[HSE06] W_Si in the vicinity of the Si4O5N2/Si(001) interface, site in the amorphous Si4O5N2 film, 1.4 Å off interface 2, bonds to 1 nitrogen and 3 oxygen (remark: one site in one model; its rebonding leaves an atom further out short of a bond): net spin magnetic moment in charge state -1 = 1 Bohr magnetons, shortest bond length of the W atom, to O, charge state -1 = 1.808 Å, partial charge of the tungsten atom from intrinsic atomic orbitals, charge state -1 = 1.52 e, Hirshfeld spin on the main spin-bearing atom, W, q = -1 = 0.76 Bohr magnetons
[HSE06-D3(BJ)//r2SCAN+rVV10] chlorine-passivated Si(100)-2×1 surface with one chlorine atom on each dimer atom, etch step (*Si)2(*SiCl)CCl → the surface without it + CCl2(g) (CCl2 leaving, with its neighbour's Cl; C in place of the reacting Si atom), simulation cell of 1.18 nm² (remark: for the first to leave a perfect terrace; its k-points omit Γ, so the gap may be too wide; other bonds change too): calculated post-step slab gap (thin slab, incl. surface states, free of gaseous products) = 1.13 eV, top of the slab's occupied states relative to vacuum at the end of the step, with any evolved gas removed = -6.27 eV, slab LUMO energy vs. vacuum after reaction, with any gas-phase product removed = -5.14 eV
[r2SCAN] amorphous gallium zinc oxide with an atomic Ga:Zn ratio of 1:1, Ga atom (neighbours O at 1.84, 1.84, 1.85 and 1.85 Å; nearest metal Zn at 2.89 Å; 4.41 Å from the defect) at an O vacancy holding one H (charge 0; as H on metal; the missing O was bonded to 1 Ga and 3 Zn; nearest metals Zn at 1.7 Å, Zn at 2.0 Å, Ga at 2.2 Å, Zn at 2.7 Å and Zn at 3.0 Å) (remark: not checked against measurements; a learned potential made the glass; it may ionize in a larger cell; this method's Ga and In couplings were 30 to 70% too small in two measured radicals; the isotropic part lacks core polarization; this form is never the stable one in HSE06): ⁶⁹Ga isotropic HFC constant = 70.8 MHz, gallium-69 principal hyperfine value of least magnitude = 68.7 MHz, ⁶⁹Ga hyperfine coupling Ayy (intermediate-magnitude principal value) = 69.4 MHz, largest-magnitude principal value of the ⁶⁹Ga hyperfine tensor = 74.2 MHz
[HSE06 ΔSCF on r2SCAN geometries] alpha-Al2O3 (R-3c), C on Al's site next to Y on Al's site, charge +1, atom: Y with 6 O at 1.99 to 2.38 Å and 1 C at 3.12 Å, part of the defect (remark: such values missed their lab check, which had only other elements): Y 3d binding energy minus that of yttrium substituting for aluminum in charge state 0 = 0.29 eV
[PBEsol] α-cristobalite SiO2(101) with 4.9 single silanols per nm², band of the rock of CH3 bonded to Si (the highest in wavenumber of 3 such; 2 modes per cell) at the reacting site after the step O-H* + SiMe3(OEt) → O-SiMe2(OEt)* + CH4, 1.6 nm² cell (remark: not checked against measurements; the product may have lower forms; rough, from few k-points): IR intensity per cell summed over both in-plane directions = 240 km/mol
[RPBE] Ni2Al3 (P-3m1), ruthenium–vacancy complex (Ru(i)–V(Al)), vacancy on the 2d Al site, in a hole beside the vacant site (remark: not checked against measurements): formation energy relative to that of Ru on Al's site, at the 2d Al site = -0.16 eV, relative formation energy of Ru (most stable site = 0) under extreme Ni-rich conditions, at which a native defect forms at no energy cost = 2.06 eV, relative formation energy of Ru (most stable site = 0) under extreme Al-rich conditions, at which a native defect forms at no energy cost = 2.90 eV, formation energy relative to the most stable Ru site, at the midpoint of the chemical potential range = 2.36 eV
[PBEsol] p(2×2)-O on Ru(0001) at a quarter monolayer in hcp hollows, band of the umbrella of CH3 bonded to Pt (2 modes per cell) at the reacting site after the step Pt(MeCp)Me3 → Pt(MeCp)Me2* + Me*, in-plane cell area of 1.0 nm² (remark: not checked against measurements; the product may have lower forms): infrared intensity I⊥ (per cell, field perpendicular to the surface plane) = 0.1 km/mol
[transition-state theory with Eckart tunneling on PW6B95-D3(BJ)//ωB97X-D3(BJ)] gas-phase protonolysis Al(CH3CH(CH3)O)(CH3)2 + PH3 → Al(CH3CH(CH3)O)(CH3)(PH2) + CH4 (remark: the same calculation in ωB97M-V missed its lab check on rates): log10 of the high-pressure-limit rate constant (cm³ molecule⁻¹ s⁻¹) at 100 °C = -28.0, log10 of the high-pressure-limit rate constant (cm³ molecule⁻¹ s⁻¹) at 200 °C = -25.2, log10 of the high-pressure-limit rate constant (cm³ molecule⁻¹ s⁻¹) at 300 °C = -23.3, log10 of the high-pressure-limit rate constant (cm³ molecule⁻¹ s⁻¹) at 400 °C = -21.9
[HSE06 ΔSCF on r2SCAN geometries] monoclinic ZrO2 (P21/c), F on O's site next to Y on Zr's site, charge 0, on the O site with 3 Zr at 2.05 to 2.16 Å, atom: F with 2 Zr at 2.13 to 2.27 Å, 1 Y at 2.24 Å and 4 O at 2.51 to 2.76 Å, part of the defect (remark: such values missed their lab check, which had only other elements): F 1s binding energy minus that of fluorine substituting for oxygen in charge state +1 = -0.26 eV
[r2SCAN] amorphous indium zinc oxide with an atomic In:Zn ratio of 1:3, O atom (bonded to 1 In and 3 Zn; 3.47 Å from the defect) at an O vacancy (charge +2; the missing O was bonded to 4 Zn; nearest metals Zn at 1.5 Å, Zn at 1.9 Å, Zn at 2.8 Å, Zn at 2.9 Å and Zn at 3.0 Å) (remark: such values missed their lab check; a learned potential made the glass; includes a lasting rearrangement of the glass): C_Q (e²qQ/h) of ¹⁷O = 1.56 MHz, electric-field-gradient (EFG) asymmetry η = 0.60
[LAK ΔSCF on r2SCAN geometries] amorphous indium zinc oxide with an atomic In:Zn ratio of 1:1, O atom (of a hydroxyl; neighbours In at 2.07 Å (which has 5 O), In at 2.30 Å (6 O), In at 2.47 Å (6 O); H at 1.010 Å; 1.01 Å from the defect) at interstitial H (charge +1; as a hydroxyl; nearest metals In at 2.6 Å, Zn at 2.6 Å, In at 2.6 Å, In at 2.7 Å and In at 3.2 Å) (remark: a learned potential made the glass; without the cell's charged background, about 0.2 eV higher per unit of positive charge): EB(O 1s) − ⟨EB(O 1s, defect-free film)⟩ = 1.39 eV
[TASK on r2SCAN+rVV10 geometries] 2H-WS2 (P63/mmc) with a substitutional Sb_S density of 3.7×10²⁰ cm⁻³ (1% of the S sublattice), non-SOC calculation, bulk layered phase, ordered array of charge-neutral dopants, undoped lattice constants from r2SCAN+rVV10 (remark: the same calculation in HSE06 missed its lab check): c-axis optical mass m*_opt (undoped host, rigid bands, same hole concentration) = 0.768 m_e, rigid-band in-plane (⊥ c) optical effective mass of the undoped host at the same hole density = 0.651 m_e
[PBE0-D3(BJ)//ωB97X-D3(BJ)] gas-phase oxidative addition Mo(EtCp)2 + NH3 → MoH(EtCp)2(NH2) (remark: the same calculation in ωB97M-V missed its lab check on activation energies): Δ‡H at 298 K (singlet PES, referenced to separated reactants) = 63.1 kJ mol⁻¹
[rev-vdW-DF2] reaction Cu(iPr-amd)* → Cu(CH3CH(CH2)NC(CH3)NCH(CH3)CH3)* + H* on Al-terminated θ-CuAl2(001) precovered with 0.5 iPr-amd per nm², 1.83 nm² cell, iPr-amd: N,N'-diisopropylacetamidinate (remark: this method missed its lab check on clean surfaces' barriers; the surface itself rearranges): forward activation barrier from the adsorbed reactant = 1.47 eV, transition-state energy referenced to the vapor-phase reactant = -2.80 eV, TS energy shift, covered minus clean surface, gas-referenced = 0.06 eV
[r2SCAN+rVV10] Pd_2 adsorbed on pristine rutile TiO2(110), most stable structure located, not reacted with the substrate (remark: this method missed its lab check; this method wrongly makes the bulk metal magnetic; depends on the slab's thickness): E_f/atom, referenced to the bulk metal = 2.07 eV
[HSE06] ceria (CeO2), selenium atom occupying an oxygen lattice site (SeO) (remark: a further charge may be stable): most positive stable charge state = 6 e, lowest value of q among the stable charge states = 0.00 e
[r2SCAN ΔSCF] monoclinic ZrO2(010) sandwiched between TiN(001) electrodes with an excess of 5.5 O atoms/nm², Ti atom (bonded to 2 O at 1.92 to 2.06 Å, 4 N at 2.01 to 2.64 Å and 1 C at 2.08 Å; bonded to the added C; 0.4 Å outside the electrode's outer plane) at C on N's site (in the electrode's outer plane) in a stack (remark: atoms' shifts narrowly missed their lab check; one small model of the interface): defect-induced shift in the Ti 2p binding energy of the same atom = -0.20 eV
[ωB97X-D3(BJ)] protonolysis reaction RuCl4 + (CH3)2NNH2 → Ru(CH3N(CH3)NH)Cl3 + HCl in the gas phase: H-Cl bond length in the second product (bond formed by the reaction) = 1.28 Å, MBO(H–Cl) for the new bond in the second product = 0.99
[rev-vdW-DF2] Si2Cl6 adsorbed on Cl-precovered (7.4 nm⁻²) Si-terminated Mo3Si(110), in-plane cell area 1.35 nm² (remark: this method missed its lab check on clean surfaces): adsorbate binding energy (negative = attractive) = -0.45 eV
[HSE06//r2SCAN+rVV10] germanium (110), monolayer hydrogen-terminated (one H per top Ge atom), after 6.6 H per nm² are replaced by chlorine, removal of one surface atom as GeCl2(g), surface area of 1.36 nm² per cell (remark: not checked against measurements; an upper bound): minimum removal energy over the sites sampled, any ligands coming from the surface = 2.19 eV
[HSE06 ΔSCF on HSE06+D3(BJ) geometries] amorphous HfO2 on monolayer WSe2, W atom (bonded to 5 Se at 2.49 to 2.53 Å and 2 W at 3.08 Å; 2.5 Å from the defect's centre; 3.2 Å into the monolayer WSe2 from the other interface) at a Se vacancy (charge 0; 1.6 Å into the monolayer WSe2 from the interface) in a stack (remark: atoms' shifts narrowly missed their lab check; one small model of the interface): chemical shift of the W 4f line relative to its mean in defect-free monolayer WSe2 = 0.00 eV
[optB88-vdW//rev-vdW-DF2] SiHCl3 adsorbed on Si-terminated MnP-type RhSi(011) (axes b < a < c) precovered with 3.8 PF3 per nm², in-plane cell area 1.58 nm² (remark: the same calculation in rev-vdW-DF2 missed its lab check on clean surfaces): adsorbate binding energy (negative = attractive) = -0.57 eV
[DD-PBE0 on HSE06 geometries] B1 magnesium oxide, fluorine–titanium complex (FO–TiMg), charge +1, spin 1, about C4v symmetry, nucleus: Ti with 5 O at 2.13 to 2.16 Å and 1 F at 2.24 Å, part of the defect and with the most spin (remark: transition-metal guests' couplings missed their lab check; the orbital term is left out, and may be large): ⁴⁷Ti anisotropic hyperfine coupling b (A∥ = a + 2b) = -7.66 MHz
[DD-r2SCAN] B4 zinc oxide, nitrogen–vacancy complex (NO–VZn), M_tot = 1 μ_B at q = +2, M_tot = 2 μ_B at q = +1 (remark: one charge is never the lowest (negative U); the same atoms are lower as another defect; it has rearranged away from the named sites; one vibration describes it poorly; such values missed their lab check): effective phonon energy at charge +2, +2/+1 configuration coordinate = 61 meV, effective phonon energy at charge +1, +2/+1 configuration coordinate = 25 meV
[transition-state theory with Eckart tunneling on PW6B95-D3(BJ)//ωB97X-D3(BJ)] gas-phase formation of V(C2H5)Cl3 and Al(C2H5)2Cl from VCl4 and Al(C2H5)3 via ligand exchange (remark: not checked against measurements; part of the path wasn't followed, so the barrier may be higher; overstated, as the saddle lies below the reactants): log10 of the high-pressure-limit rate constant (cm³ molecule⁻¹ s⁻¹) at 100 °C = -11.9, log10 of the high-pressure-limit rate constant (cm³ molecule⁻¹ s⁻¹) at 200 °C = -12.6, log10 of the high-pressure-limit rate constant (cm³ molecule⁻¹ s⁻¹) at 300 °C = -13.1, log10 of the high-pressure-limit rate constant (cm³ molecule⁻¹ s⁻¹) at 400 °C = -13.3
[ωB97M-V//ωB97X-D3(BJ)] bimolecular gas-phase abstraction step GeH3 + ZrF4 → GeH3F + ZrF3: Eckart tunnelling factor κ at 100 °C for the highest TS = 1, Eckart tunnelling factor κ at 200 °C for the highest TS = 1, Eckart tunnelling factor κ at 300 °C for the highest TS = 1, Eckart tunnelling factor κ at 400 °C for the highest TS = 1
[r2SCAN-D4//ωB97X-D3(BJ)] gas-phase ion-pair formation e⁻ + CoCp(CO)(NCMe) → Co(CO)(NCMe)⁺ + Cp⁻ + e⁻, NCMe: acetonitrile (remark: not checked against measurements; a ground state's spin is unsure): thermochemical threshold Eth(0 K) = 7.33 eV
[harmonic transition-state theory on optB88-vdW//rev-vdW-DF2] reaction SiH2I2* → SiH2I* + I* on Co/Si-terminated CoSi(100) precovered with 5.1 I per nm², in-plane cell area 1.17 nm² (remark: the same calculation in rev-vdW-DF2 missed its lab check on clean surfaces' barriers; it may split as it lands; the layer rearranges into a higher form than its reference, and a lower one may exist; the search may have missed a lower arrangement of the layer; only an estimate, as no saddle converged): log10(kf/s⁻¹) at 200 °C = -3.7, log10(kf/s⁻¹) at 300 °C = -1.0, log10(kf/s⁻¹) at 400 °C = 0.8
[HSE06] zincblende Si0.5Ge0.5, tin–vacancy complex (SnGe–VSi), an ordered alloy, charge -1, spin 1/2, about Cs symmetry, nucleus: Si with 3 Ge at 2.39 to 2.45 Å and 1 Sn at 2.73 Å, 4.25 Å from the atom with the most spin (remark: sensitive to the k-mesh; rough, as it's sensitive to the k-mesh; the isotropic part lacks core polarization): ²⁹Si principal hyperfine coupling constant (smallest in magnitude) = 39.7 MHz, ²⁹Si A-tensor principal component of second-largest magnitude = 40.0 MHz, largest-magnitude principal value of the ²⁹Si hyperfine tensor = 50.6 MHz
[PBEsol on rescaled r2SCAN geometries] molybdenum phosphide (P-6m2), free-standing [10-10] nanowire (d = 1.66 nm), 84 atoms per unit cell, composition Mo42P42 (remark: this method missed its lab check on elements' work functions): work function Φ = 4.38 eV
[r2SCAN+rVV10//rev-vdW-DF2] Al(CH3CH(CH2)CH3)2F/NiAl(100) (Al-terminated) (remark: the same calculation in rev-vdW-DF2 missed its lab check; some starts fell apart, so it may be short-lived): adsorbate binding energy (negative = attractive) = -2.66 eV, ΔEf [Al(s), CH4(g), HF(g), H2(g) reference] = 1.76 eV
[r2SCAN+rVV10] bare β-Ga2O3(010), N atom (in C6H18HfN3; bonded to 2 C and Hf) of the adsorbed product of the step Hf(NMe2)4 → Hf(NMe2)3* + NMe2*, coverage 0.73 per nm² (remark: the surface is metastable, as it has a lower form; the product may have lower forms): min. N-C bond distance = 1.44 Å, largest bond length d(N–C) = 1.45 Å, r(N-Hf) = 2.05 Å, perpendicular height above the outermost heavy atom of the adsorbate-free substrate = 3.7 Å